YPdAs (space group F-43m) by TM => electron effective mass m* 0.41 m_0